Relaxed structures from a DFT study of these cases:
- a 2-atom Co cluster on bare α-MoO3(010)
- a single Co adatom on bare α-MoO3(010)
- a 3-atom Co cluster on bare α-MoO3(010)
- a 4-atom Co cluster on bare α-MoO3(010)
- a 5-atom Co cluster on bare α-MoO3(010)
- a 6-atom Co cluster on bare α-MoO3(010)

They can include metastable forms and reference structures, such as a clean host or a free molecule. Learned potentials proposed many of the starting structures, and made any amorphous part.

A slab (Co4Mo18O54, net moment 6 μB), relaxed in rev-vdW-DF2 with the first 27 atoms held:
76
Lattice="11.0355 0 0 0 11.7096 0 0 0 24.7" pbc="T T F"
O 2.754 3.767 2
O 6.432 3.767 2
O 10.111 3.767 2
O 2.754 7.671 2
O 6.432 7.671 2
O 10.111 7.671 2
O 2.754 11.574 2
O 6.432 11.574 2
O 10.111 11.574 2
Mo 2.754 3.602 3.657
Mo 6.432 3.602 3.657
Mo 10.111 3.602 3.657
Mo 2.754 7.505 3.657
Mo 6.432 7.505 3.657
Mo 10.111 7.505 3.657
Mo 2.754 11.408 3.657
Mo 6.432 11.408 3.657
Mo 10.111 11.408 3.657
O 2.754 1.868 3.876
O 6.432 1.868 3.876
O 10.111 1.868 3.876
O 2.754 5.771 3.876
O 6.432 5.771 3.876
O 10.111 5.771 3.876
O 2.754 9.674 3.876
O 6.432 9.674 3.876
O 10.111 9.674 3.876
O 0.919 3.86 4.227
O 8.283 3.862 4.247
O 0.929 7.763 4.22
O 8.275 7.787 4.247
O 0.915 11.667 4.223
O 4.595 11.67 4.232
O 8.27 11.673 4.233
O 4.572 3.847 4.27
O 4.581 7.796 4.279
O 6.438 3.864 5.847
O 6.452 7.857 5.963
O 10.099 7.746 6.1
O 2.764 11.693 6.102
O 6.432 11.689 6.101
O 10.106 11.7 6.109
O 10.092 3.903 6.157
O 2.736 3.954 6.229
O 4.654 5.839 6.242
O 2.771 7.69 6.209
O 8.201 5.841 6.359
O 0.918 1.94 6.495
O 4.622 1.972 6.521
O 8.242 1.991 6.515
O 0.965 5.831 6.48
Co 2.81 5.817 6.484
O 0.921 9.706 6.469
Mo 4.71 3.812 6.63
Mo 8.196 3.891 6.608
Mo 8.271 7.929 6.587
Mo 4.683 7.966 6.605
O 4.58 9.747 6.573
O 8.298 9.73 6.556
Mo 4.594 0.053 6.7
Mo 8.272 0.083 6.683
Mo 0.922 11.662 6.682
Mo 0.822 3.757 6.785
Mo 0.849 7.865 6.768
Co 4.986 5.705 8.202
Co 7.813 5.741 8.243
O 4.885 7.61 8.325
O 8.095 7.634 8.329
O 4.607 0.029 8.377
O 8.246 0.027 8.359
O 0.74 7.859 8.441
O 0.911 11.672 8.355
O 0.734 3.815 8.461
Co 6.445 3.828 8.518
O 8.263 3.881 8.537
O 4.633 3.857 8.555

A slab (Co4Mo18O54, net moment 4 μB), relaxed in PBEsol with the first 27 atoms held:
76
Lattice="11.0355 0 0 0 11.7096 0 0 0 24.7" pbc="T T F"
O 2.754 3.767 2
O 6.432 3.767 2
O 10.111 3.767 2
O 2.754 7.671 2
O 6.432 7.671 2
O 10.111 7.671 2
O 2.754 11.574 2
O 6.432 11.574 2
O 10.111 11.574 2
Mo 2.754 3.602 3.657
Mo 6.432 3.602 3.657
Mo 10.111 3.602 3.657
Mo 2.754 7.505 3.657
Mo 6.432 7.505 3.657
Mo 10.111 7.505 3.657
Mo 2.754 11.408 3.657
Mo 6.432 11.408 3.657
Mo 10.111 11.408 3.657
O 2.754 1.868 3.876
O 6.432 1.868 3.876
O 10.111 1.868 3.876
O 2.754 5.771 3.876
O 6.432 5.771 3.876
O 10.111 5.771 3.876
O 2.754 9.674 3.876
O 6.432 9.674 3.876
O 10.111 9.674 3.876
O 8.271 3.854 4.197
O 8.272 7.752 4.229
O 0.914 11.652 4.236
O 4.593 11.651 4.238
O 8.271 11.664 4.217
O 0.915 3.812 4.301
O 4.593 3.808 4.283
O 0.903 7.757 4.251
O 4.606 7.76 4.251
O 2.757 7.748 5.838
O 2.757 3.944 6.004
Co 2.754 5.841 5.971
O 6.442 3.839 6.09
O 10.098 3.833 6.077
O 2.752 11.624 6.067
O 6.424 11.691 6.084
O 10.118 11.679 6.084
O 0.923 5.825 6.185
O 4.587 5.82 6.191
O 6.439 7.735 6.163
O 10.103 7.739 6.166
O 8.275 1.98 6.406
O 8.267 9.753 6.433
O 0.94 1.901 6.519
O 4.568 1.917 6.528
Mo 0.85 3.662 6.53
O 8.274 5.821 6.458
O 0.914 9.678 6.475
O 4.596 9.687 6.478
Mo 8.271 0.176 6.602
Mo 4.657 3.694 6.565
Mo 0.914 7.842 6.578
Mo 4.598 7.869 6.572
Mo 0.922 11.583 6.631
Mo 4.583 11.624 6.633
Mo 8.271 4.039 6.662
Mo 8.273 7.985 6.671
Co 1.351 5.971 8.097
Co 4.143 5.956 8.1
O 0.976 4.121 8.232
O 8.269 0.042 8.267
O 8.273 3.901 8.329
O 4.533 4.103 8.276
O 8.274 7.853 8.341
O 0.983 11.642 8.298
O 4.521 11.645 8.3
Co 2.761 7.84 8.433
O 0.957 7.789 8.494
O 4.565 7.777 8.485

A slab (Co4Mo18O54, net moment 4 μB), relaxed in rev-vdW-DF2 with the first 27 atoms held:
76
Lattice="11.0355 0 0 0 11.7096 0 0 0 24.7" pbc="T T F"
O 2.754 3.767 2
O 6.432 3.767 2
O 10.111 3.767 2
O 2.754 7.671 2
O 6.432 7.671 2
O 10.111 7.671 2
O 2.754 11.574 2
O 6.432 11.574 2
O 10.111 11.574 2
Mo 2.754 3.602 3.657
Mo 6.432 3.602 3.657
Mo 10.111 3.602 3.657
Mo 2.754 7.505 3.657
Mo 6.432 7.505 3.657
Mo 10.111 7.505 3.657
Mo 2.754 11.408 3.657
Mo 6.432 11.408 3.657
Mo 10.111 11.408 3.657
O 2.754 1.868 3.876
O 6.432 1.868 3.876
O 10.111 1.868 3.876
O 2.754 5.771 3.876
O 6.432 5.771 3.876
O 10.111 5.771 3.876
O 2.754 9.674 3.876
O 6.432 9.674 3.876
O 10.111 9.674 3.876
O 8.274 3.863 4.208
O 8.273 7.759 4.244
O 0.914 11.661 4.249
O 4.593 11.661 4.248
O 8.272 11.672 4.229
O 0.917 3.821 4.318
O 4.589 3.82 4.3
O 0.902 7.762 4.268
O 4.604 7.762 4.266
O 2.755 7.74 5.875
Co 2.763 5.833 6.037
O 6.444 3.838 6.107
O 10.094 3.844 6.121
O 2.761 3.932 6.053
O 2.755 11.641 6.09
O 6.426 11.685 6.12
O 10.117 11.683 6.121
O 6.439 7.74 6.199
O 10.101 7.734 6.213
O 0.921 5.826 6.253
O 4.605 5.821 6.259
O 8.273 1.985 6.45
O 8.266 5.831 6.509
O 0.917 9.69 6.492
O 4.591 9.694 6.491
O 8.271 9.751 6.481
O 0.933 1.908 6.563
O 4.577 1.914 6.576
Mo 0.846 3.684 6.601
Mo 4.662 3.699 6.623
Mo 0.908 7.862 6.628
Mo 4.597 7.877 6.622
Mo 8.272 0.17 6.664
Mo 8.266 4.035 6.723
Mo 8.269 7.975 6.744
Mo 0.926 11.609 6.687
Mo 4.583 11.63 6.689
Co 1.35 5.974 8.201
Co 4.161 5.976 8.206
O 8.27 0.052 8.339
O 0.969 4.099 8.32
O 4.555 4.089 8.344
O 8.256 3.905 8.399
O 8.262 7.862 8.423
O 0.993 11.629 8.363
O 4.517 11.626 8.365
O 0.933 7.824 8.549
O 4.582 7.824 8.543
Co 2.757 7.881 8.516

A slab (Co5Mo18O54, net moment 7 μB), relaxed in r2SCAN+rVV10 with the first 27 atoms held:
77
Lattice="11.0355 0 0 0 11.7096 0 0 0 24.7" pbc="T T F"
O 2.754 3.767 2
O 6.432 3.767 2
O 10.111 3.767 2
O 2.754 7.671 2
O 6.432 7.671 2
O 10.111 7.671 2
O 2.754 11.574 2
O 6.432 11.574 2
O 10.111 11.574 2
Mo 2.754 3.602 3.657
Mo 6.432 3.602 3.657
Mo 10.111 3.602 3.657
Mo 2.754 7.505 3.657
Mo 6.432 7.505 3.657
Mo 10.111 7.505 3.657
Mo 2.754 11.408 3.657
Mo 6.432 11.408 3.657
Mo 10.111 11.408 3.657
O 2.754 1.868 3.876
O 6.432 1.868 3.876
O 10.111 1.868 3.876
O 2.754 5.771 3.876
O 6.432 5.771 3.876
O 10.111 5.771 3.876
O 2.754 9.674 3.876
O 6.432 9.674 3.876
O 10.111 9.674 3.876
O 0.919 3.849 4.224
O 0.927 7.736 4.215
O 0.913 11.652 4.218
O 4.594 11.654 4.235
O 8.27 11.663 4.233
O 4.573 3.828 4.287
O 8.283 3.852 4.261
O 4.568 7.774 4.294
O 8.282 7.776 4.263
O 6.442 3.904 5.832
O 6.444 7.827 5.812
O 6.439 11.701 6.042
O 10.103 3.9 6.105
O 10.1 7.745 6.083
O 2.761 11.679 6.068
O 10.092 11.699 6.071
O 2.722 3.93 6.183
Co 2.728 5.818 6.222
O 2.732 7.709 6.194
O 4.602 5.839 6.279
O 0.909 1.927 6.436
O 8.229 5.86 6.353
O 0.906 9.715 6.427
O 4.638 1.964 6.482
O 8.238 2.007 6.474
Mo 8.217 3.925 6.544
O 0.956 5.835 6.529
Mo 8.231 7.938 6.509
Mo 4.702 7.962 6.536
O 4.62 9.723 6.507
O 8.254 9.703 6.503
Mo 4.593 0.032 6.634
Mo 8.267 0.14 6.61
Mo 4.711 3.77 6.564
Mo 0.922 11.664 6.632
Mo 0.816 3.718 6.734
Mo 0.819 7.91 6.74
O 8.234 0.008 8.274
Co 4.914 5.765 8.252
Co 7.99 5.771 8.295
O 0.918 11.679 8.293
O 4.593 11.708 8.3
O 0.729 3.774 8.398
O 4.623 7.679 8.422
Co 6.453 7.682 8.385
O 8.283 7.678 8.411
O 0.716 7.896 8.403
O 4.631 3.885 8.481
Co 6.459 3.892 8.45
O 8.287 3.892 8.473

A slab (Co5Mo18O54, net moment 5 μB), relaxed in r2SCAN+rVV10 with the first 27 atoms held:
77
Lattice="11.0355 0 0 0 11.7096 0 0 0 24.7" pbc="T T F"
O 2.754 3.767 2
O 6.432 3.767 2
O 10.111 3.767 2
O 2.754 7.671 2
O 6.432 7.671 2
O 10.111 7.671 2
O 2.754 11.574 2
O 6.432 11.574 2
O 10.111 11.574 2
Mo 2.754 3.602 3.657
Mo 6.432 3.602 3.657
Mo 10.111 3.602 3.657
Mo 2.754 7.505 3.657
Mo 6.432 7.505 3.657
Mo 10.111 7.505 3.657
Mo 2.754 11.408 3.657
Mo 6.432 11.408 3.657
Mo 10.111 11.408 3.657
O 2.754 1.868 3.876
O 6.432 1.868 3.876
O 10.111 1.868 3.876
O 2.754 5.771 3.876
O 6.432 5.771 3.876
O 10.111 5.771 3.876
O 2.754 9.674 3.876
O 6.432 9.674 3.876
O 10.111 9.674 3.876
O 0.902 7.739 4.21
O 0.909 11.636 4.245
O 4.597 11.64 4.247
O 8.274 11.65 4.248
O 0.925 3.831 4.254
O 4.569 3.82 4.298
O 8.285 3.844 4.253
O 4.602 7.758 4.309
O 8.274 7.766 4.286
O 6.452 3.871 5.837
O 2.707 7.769 5.883
O 6.474 7.803 6.012
O 6.435 -0.001 6.072
O 10.103 3.877 6.091
O 10.089 7.754 6.147
O 2.763 11.661 6.071
O 10.104 11.699 6.118
O 2.727 3.999 6.246
Co 2.767 5.882 6.209
O 4.642 5.821 6.269
O 8.25 5.815 6.375
O 0.927 5.861 6.354
Mo 4.617 7.98 6.431
O 0.939 1.92 6.473
O 4.6 1.963 6.464
O 8.251 2.002 6.456
O 0.894 9.674 6.505
O 4.577 9.724 6.493
O 8.286 9.743 6.545
Mo 4.591 0.074 6.626
Mo 8.269 0.141 6.634
Mo 4.717 3.796 6.572
Mo 8.21 3.925 6.55
Mo 8.268 7.978 6.577
Mo 0.921 11.6 6.648
Mo 0.817 3.7 6.688
Mo 0.885 7.816 6.685
Co 5.062 5.679 8.228
Co 7.732 5.74 8.249
O 8.216 0.061 8.3
O 0.737 3.881 8.348
O 4.682 7.544 8.335
O 8.101 7.634 8.298
O 0.969 11.659 8.308
O 4.622 11.703 8.292
Co 2.848 7.58 8.408
O 4.642 3.814 8.502
Co 6.46 3.778 8.46
O 8.278 3.868 8.476
O 1.027 7.716 8.466

A slab (Co5Mo18O54, net moment 6 μB), relaxed in PBEsol with the first 27 atoms held:
77
Lattice="11.0355 0 0 0 11.7096 0 0 0 24.7" pbc="T T F"
O 2.754 3.767 2
O 6.432 3.767 2
O 10.111 3.767 2
O 2.754 7.671 2
O 6.432 7.671 2
O 10.111 7.671 2
O 2.754 11.574 2
O 6.432 11.574 2
O 10.111 11.574 2
Mo 2.754 3.602 3.657
Mo 6.432 3.602 3.657
Mo 10.111 3.602 3.657
Mo 2.754 7.505 3.657
Mo 6.432 7.505 3.657
Mo 10.111 7.505 3.657
Mo 2.754 11.408 3.657
Mo 6.432 11.408 3.657
Mo 10.111 11.408 3.657
O 2.754 1.868 3.876
O 6.432 1.868 3.876
O 10.111 1.868 3.876
O 2.754 5.771 3.876
O 6.432 5.771 3.876
O 10.111 5.771 3.876
O 2.754 9.674 3.876
O 6.432 9.674 3.876
O 10.111 9.674 3.876
O 0.915 3.856 4.209
O 0.929 7.759 4.216
O 8.283 7.787 4.243
O 0.915 11.661 4.21
O 4.595 11.657 4.229
O 8.269 11.66 4.233
O 4.58 3.829 4.252
O 8.289 3.846 4.257
O 4.566 7.798 4.274
O 6.443 3.902 5.82
O 6.436 7.841 5.79
O 2.763 0.011 6.078
O 10.109 0.005 6.089
O 2.761 3.911 6.131
O 10.104 7.776 6.095
O 6.427 11.695 6.089
O 10.105 3.897 6.161
O 4.598 5.845 6.191
O 2.744 7.64 6.243
O 8.238 5.867 6.285
O 0.94 5.846 6.442
Co 2.767 5.763 6.404
O 0.949 9.745 6.432
O 0.918 1.978 6.459
O 4.649 1.971 6.517
O 8.229 1.99 6.5
Mo 8.203 7.902 6.527
O 4.593 9.722 6.53
O 8.248 9.696 6.518
Mo 0.919 0.095 6.625
Mo 4.595 0.052 6.648
Mo 8.267 0.082 6.632
Mo 4.724 3.813 6.577
Mo 8.218 3.887 6.55
Mo 4.718 7.949 6.559
Mo 0.864 3.871 6.737
Mo 0.83 7.967 6.705
Co 4.713 5.761 8.136
Co 8.126 5.766 8.175
O 0.91 0.013 8.289
Co 6.435 7.532 8.348
O 4.587 11.707 8.316
O 8.265 11.705 8.298
O 0.813 3.857 8.405
Co 6.449 4.021 8.415
O 4.641 7.627 8.435
O 8.234 7.64 8.427
O 0.722 7.888 8.372
O 4.652 3.932 8.491
O 8.251 3.934 8.483

A slab (Co5Mo18O54, net moment 6.9 μB), relaxed in rev-vdW-DF2 with the first 27 atoms held:
77
Lattice="11.0355 0 0 0 11.7096 0 0 0 24.7" pbc="T T F"
O 2.754 3.767 2
O 6.432 3.767 2
O 10.111 3.767 2
O 2.754 7.671 2
O 6.432 7.671 2
O 10.111 7.671 2
O 2.754 11.574 2
O 6.432 11.574 2
O 10.111 11.574 2
Mo 2.754 3.602 3.657
Mo 6.432 3.602 3.657
Mo 10.111 3.602 3.657
Mo 2.754 7.505 3.657
Mo 6.432 7.505 3.657
Mo 10.111 7.505 3.657
Mo 2.754 11.408 3.657
Mo 6.432 11.408 3.657
Mo 10.111 11.408 3.657
O 2.754 1.868 3.876
O 6.432 1.868 3.876
O 10.111 1.868 3.876
O 2.754 5.771 3.876
O 6.432 5.771 3.876
O 10.111 5.771 3.876
O 2.754 9.674 3.876
O 6.432 9.674 3.876
O 10.111 9.674 3.876
O 0.917 3.862 4.222
O 0.925 7.766 4.224
O 0.912 11.67 4.223
O 4.595 11.673 4.237
O 8.272 11.676 4.24
O 4.576 3.842 4.272
O 8.285 3.86 4.257
O 4.571 7.803 4.27
O 8.285 7.795 4.251
O 6.441 3.891 5.843
O 6.445 7.828 5.825
O 10.1 7.753 6.138
O 2.765 11.689 6.093
O 6.432 11.694 6.091
O 10.102 11.698 6.116
O 2.746 3.938 6.202
O 10.094 3.894 6.163
O 4.634 5.85 6.244
O 2.756 7.679 6.247
O 8.223 5.861 6.349
O 0.917 1.951 6.49
O 4.645 1.973 6.549
O 8.227 1.994 6.538
O 0.946 5.833 6.492
Co 2.786 5.805 6.472
O 0.926 9.721 6.479
Mo 4.721 3.799 6.624
Mo 8.207 3.89 6.601
Mo 4.728 7.935 6.614
Mo 8.215 7.904 6.577
O 4.625 9.723 6.556
O 8.246 9.702 6.552
Mo 0.921 0.001 6.679
Mo 4.596 0.025 6.691
Mo 8.268 0.082 6.679
Mo 0.835 3.79 6.788
Mo 0.836 7.905 6.779
Co 4.713 5.81 8.232
Co 8.16 5.787 8.28
O 0.918 11.696 8.353
O 4.584 11.708 8.369
O 8.257 11.707 8.356
O 0.755 3.82 8.465
O 4.626 3.945 8.537
O 8.264 3.92 8.536
Co 6.443 4.023 8.497
Co 6.457 7.593 8.456
O 4.64 7.694 8.511
O 8.278 7.681 8.488
O 0.738 7.871 8.455

A slab (Co5Mo18O54, net moment 7 μB), relaxed in PBEsol with the first 27 atoms held:
77
Lattice="11.0355 0 0 0 11.7096 0 0 0 24.7" pbc="T T F"
O 2.754 3.767 2
O 6.432 3.767 2
O 10.111 3.767 2
O 2.754 7.671 2
O 6.432 7.671 2
O 10.111 7.671 2
O 2.754 11.574 2
O 6.432 11.574 2
O 10.111 11.574 2
Mo 2.754 3.602 3.657
Mo 6.432 3.602 3.657
Mo 10.111 3.602 3.657
Mo 2.754 7.505 3.657
Mo 6.432 7.505 3.657
Mo 10.111 7.505 3.657
Mo 2.754 11.408 3.657
Mo 6.432 11.408 3.657
Mo 10.111 11.408 3.657
O 2.754 1.868 3.876
O 6.432 1.868 3.876
O 10.111 1.868 3.876
O 2.754 5.771 3.876
O 6.432 5.771 3.876
O 10.111 5.771 3.876
O 2.754 9.674 3.876
O 6.432 9.674 3.876
O 10.111 9.674 3.876
O 0.921 3.839 4.237
O 8.284 3.845 4.241
O 0.904 7.747 4.204
O 0.913 11.64 4.227
O 4.595 11.655 4.232
O 8.272 11.658 4.236
O 4.567 3.828 4.272
O 4.606 7.788 4.256
O 8.282 7.778 4.284
O 6.434 3.867 5.817
O 2.756 7.771 5.829
O 6.445 7.83 6.008
O 6.43 0.01 6.072
O 10.088 3.882 6.126
O 2.758 11.675 6.075
O 10.113 11.69 6.107
O 2.729 4.027 6.25
O 4.622 5.843 6.199
O 10.132 7.764 6.242
O 8.221 5.832 6.316
Co 2.773 5.913 6.312
O 0.941 5.839 6.397
O 0.936 1.924 6.457
O 4.592 1.98 6.485
O 8.243 1.996 6.48
Mo 4.602 7.981 6.494
O 0.943 9.668 6.54
O 4.574 9.746 6.495
O 8.285 9.734 6.527
Mo 4.59 0.077 6.624
Mo 8.27 0.122 6.628
Mo 4.71 3.821 6.58
Mo 8.185 3.916 6.563
Mo 8.277 7.957 6.56
Mo 0.923 11.622 6.643
Mo 0.814 3.716 6.704
Mo 0.973 7.809 6.703
Co 4.994 5.725 8.138
Co 7.72 5.752 8.146
O 4.594 0.004 8.293
O 8.235 0.025 8.294
Co 3.004 7.442 8.316
O 4.811 7.59 8.348
O 8.05 7.606 8.283
O 0.942 11.695 8.308
O 0.737 3.841 8.37
Co 6.412 3.849 8.428
O 4.624 3.881 8.495
O 8.205 3.911 8.486
O 1.227 7.686 8.465

A slab (Co5Mo18O54, net moment 7.1 μB), relaxed in rev-vdW-DF2 with the first 27 atoms held:
77
Lattice="11.0355 0 0 0 11.7096 0 0 0 24.7" pbc="T T F"
O 2.754 3.767 2
O 6.432 3.767 2
O 10.111 3.767 2
O 2.754 7.671 2
O 6.432 7.671 2
O 10.111 7.671 2
O 2.754 11.574 2
O 6.432 11.574 2
O 10.111 11.574 2
Mo 2.754 3.602 3.657
Mo 6.432 3.602 3.657
Mo 10.111 3.602 3.657
Mo 2.754 7.505 3.657
Mo 6.432 7.505 3.657
Mo 10.111 7.505 3.657
Mo 2.754 11.408 3.657
Mo 6.432 11.408 3.657
Mo 10.111 11.408 3.657
O 2.754 1.868 3.876
O 6.432 1.868 3.876
O 10.111 1.868 3.876
O 2.754 5.771 3.876
O 6.432 5.771 3.876
O 10.111 5.771 3.876
O 2.754 9.674 3.876
O 6.432 9.674 3.876
O 10.111 9.674 3.876
O 8.282 3.86 4.238
O 0.902 7.765 4.207
O 0.911 11.657 4.238
O 4.597 11.669 4.243
O 8.272 11.669 4.237
O 4.564 3.844 4.29
O 0.928 3.854 4.252
O 4.604 7.795 4.27
O 8.281 7.787 4.286
O 6.442 3.873 5.849
O 2.74 7.751 5.87
O 6.449 7.836 6.048
O 10.088 3.896 6.138
O 2.758 11.693 6.088
O 6.432 11.703 6.107
O 10.112 11.695 6.142
O 2.734 4.02 6.332
O 4.64 5.841 6.271
O 10.127 7.766 6.269
O 8.22 5.841 6.392
Co 2.779 5.904 6.409
O 0.934 1.946 6.504
O 4.606 1.974 6.519
O 8.243 1.999 6.513
O 0.937 5.849 6.455
O 4.563 9.742 6.532
Mo 4.723 3.806 6.644
Mo 8.19 3.901 6.617
Mo 8.268 7.942 6.641
Mo 4.597 7.966 6.552
O 0.94 9.688 6.569
O 8.287 9.739 6.584
Mo 4.59 0.058 6.681
Mo 8.271 0.096 6.695
Mo 0.926 11.666 6.699
Mo 0.805 3.749 6.779
Mo 0.953 7.846 6.765
Co 5.013 5.736 8.242
Co 7.728 5.769 8.262
O 4.583 0.009 8.36
O 8.235 0.054 8.371
Co 2.989 7.477 8.422
O 4.816 7.626 8.422
O 8.068 7.649 8.384
O 0.954 11.704 8.373
O 0.685 3.849 8.453
Co 6.429 3.826 8.519
O 8.243 3.899 8.538
O 1.183 7.728 8.537
O 4.623 3.86 8.563

A slab (Co6Mo18O54, net moment 12 μB), relaxed in r2SCAN+rVV10 with the first 27 atoms held:
78
Lattice="11.0355 0 0 0 11.7096 0 0 0 24.7" pbc="T T F"
O 2.754 3.767 2
O 6.432 3.767 2
O 10.111 3.767 2
O 2.754 7.671 2
O 6.432 7.671 2
O 10.111 7.671 2
O 2.754 11.574 2
O 6.432 11.574 2
O 10.111 11.574 2
Mo 2.754 3.602 3.657
Mo 6.432 3.602 3.657
Mo 10.111 3.602 3.657
Mo 2.754 7.505 3.657
Mo 6.432 7.505 3.657
Mo 10.111 7.505 3.657
Mo 2.754 11.408 3.657
Mo 6.432 11.408 3.657
Mo 10.111 11.408 3.657
O 2.754 1.868 3.876
O 6.432 1.868 3.876
O 10.111 1.868 3.876
O 2.754 5.771 3.876
O 6.432 5.771 3.876
O 10.111 5.771 3.876
O 2.754 9.674 3.876
O 6.432 9.674 3.876
O 10.111 9.674 3.876
O 0.918 3.84 4.243
O 4.598 3.843 4.249
O 8.261 3.848 4.243
O 8.244 7.745 4.232
O 0.933 7.729 4.279
O 4.603 7.736 4.306
O 0.906 11.663 4.281
O 4.627 11.654 4.266
O 8.249 11.657 4.33
O 2.779 0.066 5.814
O 10.095 7.707 5.847
O 10.105 3.929 6.035
O 2.786 7.734 6.028
O 10.089 11.608 5.994
O 2.748 3.873 6.085
O 6.432 3.867 6.117
O 6.416 7.778 6.179
O 1.05 9.78 6.291
O 6.416 11.691 6.265
Mo 1 0.173 6.422
Co 10.139 9.637 6.403
O 8.212 9.695 6.361
O 4.538 9.786 6.414
O 0.886 1.923 6.453
O 4.569 1.867 6.514
O 8.294 1.939 6.482
O 0.906 5.885 6.518
O 8.251 5.915 6.5
Mo 0.926 7.733 6.526
Mo 8.212 0.185 6.566
Mo 0.908 3.991 6.622
Mo 8.273 4.04 6.624
O 4.606 5.828 6.558
Mo 4.581 7.603 6.587
Mo 4.493 11.691 6.629
Mo 4.587 3.765 6.664
Mo 8.277 7.82 6.654
O 4.54 3.841 8.327
O 0.896 3.852 8.287
O 8.328 3.913 8.285
O 4.398 7.94 8.312
Co 1.358 9.639 8.279
Co 3.974 9.809 8.266
O 8.56 11.582 8.265
O 8.483 7.863 8.43
Co 10.305 8.17 8.436
O 0.724 11.586 8.361
Co 2.567 11.687 8.445
O 4.385 0.014 8.542
O 1.098 7.801 8.456
Co 10.077 10.507 8.738

A slab (Co6Mo18O54, net moment 10 μB), relaxed in r2SCAN+rVV10 with the first 27 atoms held:
78
Lattice="11.0355 0 0 0 11.7096 0 0 0 24.7" pbc="T T F"
O 2.754 3.767 2
O 6.432 3.767 2
O 10.111 3.767 2
O 2.754 7.671 2
O 6.432 7.671 2
O 10.111 7.671 2
O 2.754 11.574 2
O 6.432 11.574 2
O 10.111 11.574 2
Mo 2.754 3.602 3.657
Mo 6.432 3.602 3.657
Mo 10.111 3.602 3.657
Mo 2.754 7.505 3.657
Mo 6.432 7.505 3.657
Mo 10.111 7.505 3.657
Mo 2.754 11.408 3.657
Mo 6.432 11.408 3.657
Mo 10.111 11.408 3.657
O 2.754 1.868 3.876
O 6.432 1.868 3.876
O 10.111 1.868 3.876
O 2.754 5.771 3.876
O 6.432 5.771 3.876
O 10.111 5.771 3.876
O 2.754 9.674 3.876
O 6.432 9.674 3.876
O 10.111 9.674 3.876
O 0.916 3.84 4.232
O 4.597 3.839 4.24
O 8.266 3.856 4.234
O 8.256 7.764 4.218
O 4.596 11.632 4.211
O 0.932 7.72 4.265
O 4.603 7.737 4.286
O 0.913 11.644 4.298
O 8.258 11.648 4.297
O 10.103 7.656 5.864
O 2.802 0.078 5.988
O 10.095 3.931 6.05
O 2.811 7.709 6.025
O 10.05 11.66 5.955
O 6.415 0.037 6.117
O 2.759 3.862 6.091
O 6.442 3.876 6.098
O 6.434 7.705 6.131
O 0.911 9.695 6.148
Co 2.831 9.746 6.133
Co 9.971 9.639 6.153
Mo 0.904 0.274 6.388
O 4.718 9.739 6.39
O 8.088 9.722 6.39
O 0.87 2.001 6.49
O 8.287 1.96 6.475
O 0.918 5.854 6.469
O 8.27 5.919 6.512
Mo 8.21 0.208 6.551
O 4.61 1.886 6.553
Mo 8.273 4.069 6.625
O 4.612 5.789 6.561
Mo 0.886 7.647 6.565
Mo 4.658 7.559 6.622
Mo 4.605 0.066 6.714
Mo 4.59 3.8 6.687
Mo 0.916 3.974 6.662
Mo 8.31 7.852 6.679
Co 1.208 9.567 8.177
O 0.747 11.424 8.18
O 4.547 3.848 8.35
O 0.903 3.942 8.327
O 8.308 3.918 8.287
O 4.494 7.896 8.332
Co 3.92 9.773 8.267
O 8.543 11.616 8.255
O 1.059 7.726 8.478
O 8.45 7.888 8.462
Co 10.269 8.105 8.453
O 4.506 11.633 8.458
Co 10.091 10.555 8.612

A slab (Co6Mo18O54, net moment 5.4 μB), relaxed in r2SCAN+rVV10 with the first 27 atoms held:
78
Lattice="11.0355 0 0 0 11.7096 0 0 0 24.7" pbc="T T F"
O 2.754 3.767 2
O 6.432 3.767 2
O 10.111 3.767 2
O 2.754 7.671 2
O 6.432 7.671 2
O 10.111 7.671 2
O 2.754 11.574 2
O 6.432 11.574 2
O 10.111 11.574 2
Mo 2.754 3.602 3.657
Mo 6.432 3.602 3.657
Mo 10.111 3.602 3.657
Mo 2.754 7.505 3.657
Mo 6.432 7.505 3.657
Mo 10.111 7.505 3.657
Mo 2.754 11.408 3.657
Mo 6.432 11.408 3.657
Mo 10.111 11.408 3.657
O 2.754 1.868 3.876
O 6.432 1.868 3.876
O 10.111 1.868 3.876
O 2.754 5.771 3.876
O 6.432 5.771 3.876
O 10.111 5.771 3.876
O 2.754 9.674 3.876
O 6.432 9.674 3.876
O 10.111 9.674 3.876
O 0.924 3.856 4.214
O 0.929 7.759 4.227
O 8.285 7.771 4.235
O 0.916 11.664 4.221
O 4.571 3.818 4.303
O 8.283 3.838 4.257
O 4.562 7.775 4.262
O 4.586 11.672 4.251
O 8.279 11.675 4.257
O 6.447 3.843 5.843
O 6.439 7.819 5.823
O 6.432 0.017 5.962
O 2.771 0.006 6.094
O 10.099 0.003 6.091
O 10.095 3.895 6.085
O 10.109 7.747 6.096
O 2.733 3.917 6.197
O 2.724 7.689 6.231
Co 2.748 5.808 6.296
O 4.604 5.868 6.336
O 0.902 1.962 6.45
O 8.229 5.873 6.407
O 4.582 9.719 6.378
O 8.265 9.705 6.408
O 0.922 9.752 6.426
Mo 8.267 0.02 6.54
O 0.958 5.828 6.511
Mo 0.921 0.054 6.647
O 4.632 1.923 6.635
O 8.254 1.973 6.608
Mo 4.703 3.731 6.567
Mo 8.226 3.838 6.553
Mo 4.718 7.947 6.581
Mo 8.206 7.878 6.551
Mo 4.608 11.699 6.556
Mo 0.815 7.978 6.721
Mo 0.815 3.797 6.753
Co 4.958 6.01 8.32
Co 7.891 6 8.34
O 4.9 11.46 8.29
O 7.944 11.505 8.264
O 0.905 11.708 8.308
O 0.701 3.804 8.415
Co 6.444 4.066 8.431
O 0.714 7.914 8.386
Co 6.444 8.004 8.448
O 4.623 4.101 8.461
O 8.27 4.085 8.458
O 4.627 7.898 8.503
O 8.263 7.887 8.482
Co 6.44 10.418 8.655
